First-principles data

Crystal, Case, Functional, Remark, Result
"Si(111), with one H on each top Si atom", "etch step (*Si)GeI3 + I2(g) → *SiI + GeI4(g) (I2 breaking the last Ge-Si back bond), 1.15 nm² cell", ωB97M-V//r²SCAN+rVV10, not checked against measurements; crowded by its periodic images, binding energy of the reactant on the surface before reaction (negative if bound) -0.54 eV
"vacant O site with NH introduced, near the interface of amorphous Al2O3 on amorphous InGaZnO4", "d_int = 0.4 Å (in a-Al2O3, from interface #2)", TASK, one site in one model; the passivant doesn't stay bonded at the defect; includes a wider rearrangement of the stack; an unsure charge correction; the same calculation in HSE06 missed its lab check, +4/+3 trap level above the valence band edge of amorphous InGaZnO4 0.97 eV; +3/0 trap level above the valence band edge of amorphous InGaZnO4 0.69 eV
Si on Hf's site near the interface of HfO2 on Si(001), "4.1 Å into the amorphous HfO2 from interface 2, the lower (001) face of Si against HfO2, at a site bonded to 7 O, Fermi level at the VBM of Si, against Si and hcp Hf", r2SCAN, one site in one model; not converged with the cell's size; not checked against measurements, defect formation energy E_f for q = 0 3.61 eV
A15 Ta3Sb, structure optimized with r2SCAN, r²SCAN + Boltzmann transport with a constant mean free path, "this method missed its lab check; the bands' parts of the mean Hall coefficient nearly cancel, so unequal scattering could change even its sign", apparent charge-carrier density from the modulus of the mean Hall constant at 295 K 1.10 ×10²² cm⁻³; Hall-effect mobility at 295 K per nm of carrier mean free path 1.86 cm²/Vs
the gas-phase dissociation NbCl5(NH3)⁻ → NbCl5⁻ + NH3, -, ωB97M-V//ωB97X-D3(BJ), not checked against measurements, dissociation energy D_0 0.82 eV
GeMe4 adsorbed on α-cristobalite SiO2(101) with 4.9 single silanols per nm², "coverage 0.61 per nm², intact", r²SCAN+rVV10, -, surface preparation energy (distortion to the adsorption geometry) 0.05 eV; deformation energy of the adsorbate 0.01 eV; ΔE_int of the deformed adsorbate and slab -0.50 eV; nonlocal dispersion contribution to the adsorption energy -0.27 eV
am-InGaZnO4, "In atom (bonded to 5 O and 1 H; to 6 O without the defect; 2.34 Å from the defect) at an O vacancy holding one H (charge +1; as H on metal; the missing O was bonded to 3 In and 1 Zn; nearest metals Zn at 1.8 Å, In at 2.2 Å, In at 2.3 Å, In at 2.5 Å and Zn at 3.0 Å)", HSE06 on r²SCAN geometries, "such values missed their lab check, which had only other elements; a learned potential made the glass", C_Q(¹¹⁵In) -234 MHz
"substitutional La_Hf in the a-HfO2-based stack between W(110) electrodes, O excess 6.2 nm⁻²", "interface 1, 2.7 Å from the electrode's outermost plane, site with 7 O neighbours, 8.8×10¹³ per cm²", r2SCAN, one site in one model; includes a wider rearrangement of the stack; not checked against measurements, defect formation energy with EF fixed at the electrode's Fermi level and bulk dhcp La and hcp Hf as reservoirs -0.17 eV
"H-transfer step from adsorbed CCHCH2CCCH2CHC to the Ir(211) surface, CCHCH2CCCH2CHC* → CCHCH2CCCHCHC* + H*", -, harmonic transition-state theory on RPBE//rev-vdW-DF2, -, "log10(kf/s⁻¹) at 200 °C 9.9; log10(kf/s⁻¹) at 300 °C 10.5; log10(kf/s⁻¹) at 400 °C 11.0; log10 of the reverse rate constant in s⁻¹ at 300 °C, per site at unit coverages 2.8"
(2×2)-O_hcp/Ru(0001) at θ_O = 0.25, "Cl atom (bonded to 3 Ru of the surface; one of 2 alike) of reacted SiCl4 (split into Cl2Si (on O and Ru) and 2 × Cl (on Ru)), adsorption density 0.99 nm⁻²", r²SCAN ΔSCF on r²SCAN+rVV10 geometries, "its lab check passed, but had no case like this; other products may be lower", "binding energy of the Cl 2p3/2 photoemission line (zero at the Fermi level, calibrated using one measured line) 198.42 eV"
a-Si3N4 slab terminated by NH2 (4.3 nm⁻²) and NH (4.3 nm⁻²), "reaction [C5H7O2]* + Ru(EtCp)(NC4H4) → EtCp* + [C5H7O2]Ru(NC4H4) (Ru(EtCp)(NC4H4) = (ethylcyclopentadienyl)(pyrrolyl)ruthenium) at a full inhibitor layer of acetylacetone (enol) (bound by Hacac + NH2* → C5H7O2* + NH3; 3.4 per nm²), supercell area 1.16 nm², p_gas = 10 Pa", transition-state theory on r²SCAN+rVV10, "not checked against measurements; from a constrained structure, not a true saddle; its edge-sharing tetrahedra may be unusually reactive; one patch of a glass that a learned potential made; the slab has a lower form; with estimated vibrations", "log10 of the pre-exponential factor for the reaction from the adsorbed state in s⁻¹ at 250 °C 12.2; log10 k_fwd (k_fwd in s⁻¹, adsorbed reactant) at 250 °C -58.9"
the gas-phase dissociation BCl3(AsH3)⁺ (in loosely held pieces) → BCl3⁺ + AsH3, -, ωB97M-V//ωB97X-D3(BJ), not checked against measurements; DFT may falsely share the charge between the ion's pieces, dissociation energy D_0 2.23 eV
Mn + Mn system (two neutral atoms in free space), "lowest-energy electronic solution found, classical scattering integral over the repulsive part of the pair potential, energy as ECM", scalar-relativistic LDA, not checked against measurements, cross section for momentum transfer at an energy of 100 eV 2.79 Å²; cross section for momentum transfer at an energy of 300 eV 1.78 Å²; cross section for momentum transfer at an energy of 1000 eV 0.992 Å²; cross section for momentum transfer at an energy of 3000 eV 0.519 Å²
"elementary step Co(CH2CHCH2)* → Co(CH2CHCH)* + H* on CoSi(100) (Co/Si termination, Si precoverage 15.4 nm⁻²)", 1.17 nm² surface supercell, RPBE//rev-vdW-DF2, "the surface itself rearranges; the barrier may be too low, as DFT didn't follow the whole path", difference in gas-referenced transition-state energy between the covered and clean surfaces (covered − clean) -0.45 eV
the gas-phase dissociative ionization e⁻ + Ir(MeCp) → Ir + MeCp⁺ + 2 e⁻, -, B2GP-PLYP-D3(BJ)//ωB97X-D3(BJ), "not checked against measurements; includes a large, rough spin-orbit shift; a ground state's spin is unsure", thermodynamic energy threshold E_thr at 0 K 10.93 eV
reaction Ti(N(CH3)2)2Cl2(g) + 4 Al(CH3)2Cl(g) + 3/2 H2(g) → TiAl(s) + 3 Al(CH3)Cl2(g) + 2 CH3NCH2(g) + 5 CH4(g), -, rev-vdW-DF2, "this method missed its lab check, putting depositions too far uphill", electronic energy of reaction 0.17 eV; reaction Gibbs energy at 200 °C with all gaseous species at partial pressures of 1 bar -1.49 eV; reaction Gibbs energy at 300 °C with all gaseous species at partial pressures of 1 bar -1.84 eV; reaction Gibbs energy at 400 °C with all gaseous species at partial pressures of 1 bar -2.18 eV